- MgRu₄Os₂Al₂Si₇ in P1̄: r2SCAN Young's modulus 306 GPa
- Ga2SeS in P321: optB86b-vdW barrier to sliding 0.33 meV/Å², barrier to sliding, at the harder gap if there are two 0.41 meV/Å²
- vanadium sulfide VS₂ in P3̄m1: rev-vdW-DF2 energy of formation -0.96 eV/atom
- Ta₄CN₃ in P6₃/mmc: r2SCAN net moment 0.00 μB/atom
- Zr₃₂Au₁₄C₁₆PS in Amm2: r2SCAN energy of formation -0.83 eV/atom
- NaBiS2 in I41/amd: r²SCAN, harmonic lowest optical phonon at Γ (negative if imaginary) by r2SCAN -99 cm⁻¹, highest phonon at Γ without the LO shift by r2SCAN 226 cm⁻¹, lowest phonon among the waves that double the cell (negative if imaginary) by r2SCAN -96 cm⁻¹, most imaginary phonon (negative, or 0 if there is none) by r2SCAN -99 cm⁻¹, top of the phonon spectrum by r2SCAN 286 cm⁻¹
- BaTe in R-3m, start: r²SCAN: G₀W₀@r²SCAN least direct gap by G0W0 from r2SCAN 3.03 eV, excess of the least direct gap over the band gap by G0W0 from r2SCAN 0.28 eV
- CsRbHf4Zr4N10 in P2/m: r²SCAN+rVV10 volume 13.6 Å³/atom
- actinium rhodium germanide AcRh₂Ge in Cmcm: r2SCAN volume 20.6 Å³/atom
- barium iridium oxide Ba₃IrO₆ in P2₁/c: r2SCAN lead of parallel spins over the best other order -24 meV per magnetic atom
- Cu2Mg3GeO6 in C2/m: r2SCAN density 4.82 g/cm³, cohesive energy 4.86 eV/atom
- zirconium titanium nitride Zr₂Ti₂N₃ in R3̄m: r2SCAN elongation of the equilibrium shape 1.06, flatness of the equilibrium shape 1, share of the equilibrium shape on its main form of face 91 %, mean surface energy of the equilibrium shape 1.70 J/m², formation energy of a 5 nm particle -1.506 eV per atom, sphericity of the equilibrium shape 0.83
- LiB₂₆N₂₆ in R3̄: HSE06 computed band gap 0.00 eV
- yttrium indium nitride Y₃InN in Pm3̄m: r2SCAN bulk modulus 92 GPa
- Ba3SnSi3Se in Cc, (100) surface: r²SCAN+rVV10 surface energy 0.56 J/m2
- L12 Ni₃Pt: r2SCAN energy of formation -0.09 eV/atom
- KHf₅Ta₃Sb₄S₂₄ in P312: r2SCAN computed band gap 1.29 eV
- silver copper niobium telluride Ag₂CuNbTe₄ in P4̄2m: r2SCAN density 5.95 g/cm³, energy above competing phases -7 meV/atom, cohesive energy 3.47 eV/atom
- VCu in P4/nmm, (101) surface: r2SCAN work function 3.45 eV
- B6AsP5 in C222, (041) surface: r2SCAN surface energy 2.11 J/m2
- terbium gold thallium arsenide TbAu₂TlAs₂ in P6₃/mmc: r2SCAN energy of formation -0.60 eV/atom
- EuMgHg10Se4S8 in P1: HSE06 computed least direct gap 0.38 eV
- TaW2B2 in P4/mbm, (111) surface: r2SCAN work function 4.76 eV
- Ag₂BiCl₂F₃ in P1̄: HSE06 volume 23.9 Å³/atom
- CoSe2 in P-3m1: r²SCAN+rVV10 density 6.77 g/cm³, energy above competing phases 55 meV/atom, cohesive energy 3.77 eV/atom, states at Fermi level 0.55 per eV per atom; vs observed: CoSe2 (Pa-3): density = 7.1618 g/cm³ (300 K)
- LiCuGaAlS₄ in P222₁: r²SCAN+rVV10 bulk modulus 70 GPa
- sodium lanthanum selenide NaLaSe₂ in R3̄m, As-for-Se substitution: the study of a defect (r²SCAN+rVV10, against HSE06's band edges) defect's formation energy in mid-gap, under the growth that favours it 0.96 eV
- zircon-type GdVO₄: r2SCAN largest atomic moment 6.88 μB, magnetisation 0.00 T, lead of parallel spins over the best other order -1 meV per magnetic atom
- V₂SiO₅ in P1̄: r²SCAN+U largest atomic moment 1.53 μB, magnetisation 0.00 T, lead of parallel spins over the best other order -32 meV per magnetic atom
- ZrSiS₄ in C2/m: r2SCAN energy of formation -1.22 eV/atom
- barium selenide BaSe₂ in C2/c: HISS computed band gap by HISS 2.05 eV, computed excess of the least direct gap over the band gap by HISS 0.07 eV
- zinc titanium oxide Zn₁₀Ti₁₉O₄₈ in C2: HSE06 (remark: without LO-TO splitting) top optical phonon 841 cm-1